formula  space group  system  theory  remark  result
α-cristobalite SiO2(101) with a single-silanol density of 4.9 nm⁻²  -  band of the antisymmetric N-C stretch of CH3 bonded to N (mixed with the rock of CH3 bonded to N; the 3rd highest in wavenumber of 3 such; one mode per cell) at the reacting site after the step Hf-O-H* + SiH(NMe2)3 → Hf-O-SiH(NMe2)2* + HNMe2 (earlier: HfCl4 binds at O-H and loses Cl as HCl, then H2O replaces the grafted group's Cl with OH, releasing HCl (three times)), supercell cross-section 1.6 nm²  rev-vdW-DF2  the product may have lower forms  bond length averaged over the stretching bonds 1.479 Å
clean rhenium (0001) surface  -  ordered monolayer of the phosphonic acid C12H27O3P (R-PO(OH)2 → RPO3H* + ½ H2, R = dodecyl), areal density 5.08 nm⁻², 1-molecule supercell  rev-vdW-DF2  this kind of calculation missed its lab check  SAM thickness (uncoated surface's top atom to molecules' top atom, H atoms excluded) 16.2 Å
F interstitial in amorphous In-Zn-O (In:Zn = 1:5)  -  -  HSE06 (relaxed in HSE06)  a learned potential made the glass; not checked against measurements; a lower hop is often missed; one hop doesn't show how mobile it is  spread (standard deviation) across sites of the lowest one-hop diffusion barrier of F, charge -1 0.43 eV
individual Si atom on a suspended single-layer h-BN membrane with an isolated boron monovacancy  -  -  RPBE-D3(0) on r2SCAN+rVV10 geometries  r2SCAN+rVV10 missed the one such barrier measured; partly strain, at r2SCAN+rVV10's lattice constant  energy at the permeation saddle point (free-atom limit taken as zero) -8.74 eV; energy relative to an adatom on the pristine sheet, at the transition state for passing through -8.08 eV
4H-SiC  P63mc  Ta on Si's site, 4H polytype, charge 0, spin 1/2, on the quasi-cubic site of Si, about C1 symmetry, nucleus: Si with 4 C at 1.85 to 1.89 Å, 3.15 Å from the atom with the most spin, mean of 2 alike  hybrid DFT (HSE06)  not fully relaxed; the isotropic part lacks core polarization  weakest principal silicon-29 hyperfine coupling -50.5 MHz; intermediate-magnitude principal value of the ²⁹Si hyperfine tensor -50.9 MHz; ²⁹Si HF tensor principal value Aii (largest in magnitude) -58.7 MHz
interstitial O atom close to the interface of HfO2/SiO2 with Si0.5Ge0.5(001) pseudomorphically strained to Si  -  6.7 Å into the Si0.5Ge0.5 from interface 1, the upper (001) face of Si0.5Ge0.5 against SiO2, bonded to 2 Si at charge 0  HISS  one site in one model; shallow levels aren't counted  stable charge from the valence band maximum to the conduction band minimum of Si0.5Ge0.5 0.00 e
HfF4(100) with one added HfF4 unit  -  reaction Hf(C2H5)3* + F* + C2H6(g) → Hf(C2H5)4* + HF(g) at the added Hf atom (originally bonded to 6 F), 1.52 nm² cell  r2SCAN+rVV10  not checked against measurements  energy change on ligand uptake 3.14 eV
the product complex of the gas-phase protolysis MoHCp(CO)3 + N2H4 → MoH(NH2NH)(CO)3 + CpH  -  singlet  ωB97X-D3(BJ)  -  hydrogen–carbon distance for the bond that the reaction forms 1.10 Å; Mayer bond order (MBO) of the H–C bond created during the reaction 0.90
amorphous In-Zn oxide (In:Zn = 1:3)  -  H atom (neighbours In at 1.73 Å (which has 5 O), Zn at 1.73 Å (3 O); nearest O at 2.23 and 2.53 Å) at an O vacancy with one H 3.4 Å away (charge -1; as H on metal; the missing O was bonded to 3 In and 1 Zn; the metals nearest to the vacant site are In at 1.7 Å, Zn at 2.0 Å, Zn at 2.2 Å, Zn at 2.7 Å and Zn at 3.0 Å)  HSE06 on r2SCAN geometries  such values missed their lab check, which had only other elements; a learned potential made the glass; it may ionize in a larger cell; metals trap two of the electrons, and in HSE06 such forms are almost never as stable as charge +1  electric quadrupole coupling constant C_Q of the ²H nucleus 0.084 MHz; EFG asymmetry parameter η 0.20
amorphous In-Ga-Zn oxide (In:Ga:Zn = 1:3:2)  -  O atom (neighbours Ga at 1.85 Å (which has 4 O), Ga at 1.89 Å (4 O), Ga at 1.98 Å (5 O), In at 2.49 Å (6 O); 2.43 Å from the defect) at an O vacancy (charge +2; the missing O was bonded to 1 In, 2 Ga and 1 Zn; nearest metals In at 2.0 Å, Ga at 2.3 Å, Zn at 2.4 Å, Ga at 2.4 Å and In at 2.7 Å)  LAK with a full core hole on r2SCAN geometries  such values missed their lab check; a learned potential made the glass; includes a lasting rearrangement of the glass  O K-edge onset energy relative to that of the same atom in the defect-free cell 0.37 eV; O K-edge absorption centroid shift relative to the same atom without the defect -0.46 eV
gas-phase reaction TiCl4 + CH3SH → Ti(CH3S)Cl3 + HCl  -  -  transition-state theory with Eckart tunneling on PBE0-D3(BJ)//ωB97X-D3(BJ)  the same calculation in ωB97M-V missed its lab check on rates  log₁₀ of the rate coefficient in cm³ molecule⁻¹ s⁻¹ at 100 °C in the high-pressure limit -22.2; log₁₀ of the rate coefficient in cm³ molecule⁻¹ s⁻¹ at 200 °C in the high-pressure limit -20.4; log₁₀ of the rate coefficient in cm³ molecule⁻¹ s⁻¹ at 300 °C in the high-pressure limit -19.2; log₁₀ of the rate coefficient in cm³ molecule⁻¹ s⁻¹ at 400 °C in the high-pressure limit -18.3
wurtzite AlN  P63mc, No. 186  tantalum substituting for aluminum, net magnetization 2 μB (q = 0), 3 μB (q = -1)  HISS  such values missed their lab check  vertical optical transition energy for electron ionization at q = -1 2.11 eV; vertical photoluminescence energy for hole capture at charge -1 4.51 eV
vacancy on the Ga site near the interface of Al2SiO5 and GaN (0001)  -  depth 3.5 Å in GaN, interface 1 = Ga-polar (0001) GaN meeting Al2SiO5, 4 N nearest neighbours  hybrid DFT (HSE06)  one site in one model; the defect moves or rebonds away from this site  net spin polarization N↑ − N↓ in charge state +3 0.00 μ_B; smallest N-N interatomic distance across the vacant site (charge state +3) 1.52 Å
Al substituting for Ru at the coincidence interface of RuAl(110) with Ti(0001)  -  one antisite atom per 1.26 nm², matched at 10:18 surface cells, rotated by 5.3°, Ti strained by -2.2% and -4.2%  RPBE  not checked against measurements; an idealized interface, with no sites tried inside the Ti; a lower structure may exist; a lower, rearranged form isn't counted  energy of the solute at its most stable segregation site minus that on a substitutional site in bulk RuAl 0.21 eV
rock-salt ZrN  Fm-3m, No. 225  fluorine substituting for nitrogen paired with a nitrogen vacancy, in the most stable geometry along its diffusion pathway  DFT (PBEsol)  not checked against measurements  lowest eigenvalue of the elastic dipole tensor (positive for lattice expansion) 5.0 eV; intermediate eigenvalue of the elastic dipole tensor (positive for lattice expansion) 6.5 eV; P1 (elastic dipole principal values ordered P1 ≥ P2 ≥ P3, positive for dilatation of the crystal) 7.3 eV
6-atom manganese cluster supported on bare β-Si3N4(0001)  -  unreacted adsorbed state  HSE06+D3(BJ)//r2SCAN+rVV10  the same calculation in r2SCAN+rVV10 missed its lab check; an atom lies within the surface; the program warned about an electronic state; the surface is metastable, as it has a lower form; the flat form isn't level  E_upright/heaped − E_flat 0.62 eV
polar orthorhombic HfO2 (space group Pca2_1) with 12.5% of the cations replaced by Sc and 6.25% by Mo  -  zero stress, single Hf26Sc4Mo2O64 SQS, lowest-energy unconstrained switching path found, 32 f.u. reversed  HSE06 on r2SCAN+rVV10 geometries  the saddle is unconfirmed  calculated Eg (at the transition state) 3.49 eV
a-InGaZnO (In:Ga:Zn = 2:1:2)  -  O atom (neighbours Ga at 1.89 Å (which has 5 O), Zn at 2.07 Å (3 O), Zn at 2.07 Å (4 O), Zn at 2.12 Å (5 O), Zn at 2.32 Å (4 O); 3.16 Å from the defect) at an O vacancy (charge 0; the missing O was bonded to 1 Ga and 3 Zn; nearest metals Zn at 1.2 Å, Ga at 1.9 Å, Zn at 2.3 Å, Zn at 2.6 Å and Zn at 3.6 Å)  HSE06 ΔSCF on r2SCAN geometries  not checked against measurements; a learned potential made the glass  O 1s core-level shift (CLS) from the mean O binding energy in the pristine film 0.01 eV
cubic Y2O3  Ia-3, No. 206  aluminum substituting for yttrium paired with nitrogen substituting for oxygen, charge 0, spin 1/2, on the Y site with 6 O at a mean 2.28 Å, about C1 symmetry, nucleus: Al with 3 O at 1.84 to 1.88 Å and 1 N at 1.95 Å, part of the defect, 1.95 Å from the atom with the most spin  r2SCAN on HSE06 geometries  -  aluminum-27 nuclear quadrupole coupling eQV_zz/h -5.44 MHz; local spin population from Voronoi analysis -0.007 electrons
ZrSiO4  I41/amd, No. 141  iridium substituting for silicon  r2SCAN with HSE06 band edges  spin-orbit coupling matters here, and is left out; less sure for a partly filled d or f shell; the host's gap may be too narrow  (+3/+2) charge transition level above the VBM 0.59 eV; (+3/+2) charge transition level below the CBM 5.86 eV; (+2/+1) charge transition level above the VBM 1.38 eV; (+2/+1) charge transition level below the CBM 5.07 eV; (+1/0) charge transition level above the VBM 2.33 eV; (+1/0) charge transition level below the CBM 4.12 eV
tetragonal SrTiO3  I4/mcm, No. 140  technetium substituting for titanium, net magnetization 3 μB (q = 0), 2 μB (q = -1)  HISS + one-dimensional multiphonon theory with HSE06 coupling  depends on the cell's size; may include a distortion of the host itself; such values missed their lab check badly, and real capture can be far faster  direct multiphonon electron capture cross-section at room temperature, charge state 0 6e-16 cm²
gaseous LaOF  -  name: fluorooxolanthanum  binary-encounter-Bethe (BEB) theory on G0W0 levels//ωB97X-D3(BJ)  not checked against measurements  maximum total electron ionization cross section σ_max 9.54 Å²; electron kinetic energy at the ionisation cross-section peak (E_peak) 82 eV
TaSi2  P6222, No. 180  cadmium substituting for silicon  optB86b-vdW on r2SCAN geometries  not checked against measurements  defect formation energy of dissolved Cd, chemical potentials fixed by bulk Cd and bulk Si 1.99 eV
Si–N bond cleavage by aqueous HF2⁻ in the silicon nitride cluster model Si(NH2)2(OH)-NHSiH3  -  1 further explicit water, [etchant] = 1 M, associative path, not the lowest found  ωB97M-V/SMD//B3LYP-D4  this method missed its lab check; with so few waters the barrier may be far off; ωB97M-V's Si-N barriers are far below those from measured etch rates  overall free-energy barrier ΔG‡ (25 °C, largest climb from the reactants or any earlier minimum) 72.9 kJ mol⁻¹
amorphous indium-gallium oxide (1:5 In:Ga)  -  Ga atom (bonded to 6 O at 1.86 to 2.15 Å), quenched structure 7, no defects  r2SCAN with semicore states  such values missed their lab check; a learned potential made the glass  ⁷¹Ga quadrupolar coupling constant C_Q -27.4 MHz
gaseous InF(NH2)2  -  name: diamidofluoroindium  binary-encounter-Bethe (BEB) theory on G0W0 levels//ωB97X-D3(BJ)  not checked against measurements  electron kinetic energy at the ionisation cross-section peak (E_peak) 90 eV
N2 on the Al-terminated (100) surface of NiAl  -  -  rev-vdW-DF2  -  ΔE_ZPE upon adsorption 0.04 eV; net Bader charge of the adsorbate -2.62 e; work function shift on adsorption at 1 adsorbate per 1.0 nm² 0.13 eV; highest harmonic vibrational frequency of the adsorbate 839 cm-1
transition state for the protolysis reaction TaI5 + HN(CH3)2 → Ta(N(CH3)2)I4 + HI in the gas phase  -  step 2 of the 2-step singlet mechanism  ωB97X-D3(BJ)  -  hydrogen–iodine distance for the bond that the reaction forms 1.79 Å; Mayer bond order (MBO) of the H–I bond created during the reaction 0.75
HfCp2Cl2 adsorbed on Si-terminated HfSi(210) (axes b < c < a)  -  -  detailed balance with unit sticking on r2SCAN+rVV10//rev-vdW-DF2  the same calculation in rev-vdW-DF2 missed its lab check on binding energies  log₁₀ of the desorption rate coefficient in s⁻¹ at 200 °C -3.5; log₁₀ of the desorption rate coefficient in s⁻¹ at 300 °C 0.2; log₁₀ of the desorption rate coefficient in s⁻¹ at 400 °C 2.8
amorphous gallium-zinc oxide (5:1 Ga:Zn)  -  O atom (neighbours Ga at 1.83 Å (which has 4 O), Ga at 1.85 Å (3 O), Ga at 1.90 Å (5 O); 3.36 Å from the defect) at an O vacancy holding one H (charge 0; as H on metal; the missing O was bonded to 3 Ga; nearest metals Ga at 1.6 Å, Ga at 1.7 Å, Ga at 2.3 Å, Ga at 3.3 Å and Ga at 3.4 Å)  HSE06 on r2SCAN geometries  a learned potential made the glass; this form is never the stable one in HSE06  s-orbital spin population in the atom's PAW sphere 0.007 electrons; p contribution to the atom's net spin in its projector augmented-wave (PAW) sphere 0.050 electrons
C  Fd-3m, No. 227  substitutional manganese, charge 0, spin 1/2, about D2d symmetry, nucleus: C with 4 C at 1.54 to 1.55 Å, 2.96 Å from the atom with the most spin, mean of 4 alike  hybrid DFT (HSE06)  -  A(¹³C) principal value (smallest in magnitude) 0.75 MHz; intermediate-magnitude principal value of the ¹³C hyperfine tensor -1.79 MHz; principal ¹³C hyperfine coupling constant of largest magnitude -2.10 MHz; core contribution to A_iso(¹³C) 0.15 MHz
aqueous cleavage of the Si-H bond of Si-H on the dimer of a nine-atom cage cut from Si(100) and capped with H (a cluster model of silicon) by OH⁻ with N(CH3)4⁺  -  reactants plus 3 explicit H2O, preformed etchant complex conc. 1 M, associative mechanism  r2SCAN-D4/SMD//B3LYP-D4  this method missed its lab check  overall free-energy barrier ΔG‡ (25 °C, largest climb from the reactants or any earlier minimum) 52.8 kJ mol⁻¹; decadic logarithm of the Eyring–Polanyi rate per bond in s⁻¹ at 25 °C with the pre-formed etchant complex at 1 mol dm⁻³ 3.5